First-principles data

r²SCAN predicts that titanium incorporated on the ruthenium sublattice (site 2 of 2) in 6H-barium ruthenate (No. 194) (site fraction 1/6) has a unit-cell edge length a of 5.737 Å, a unit-cell edge length c of 14.08 Å and an average nearest-neighbor distance at the 6-coordinate dopant site of 1.980 Å.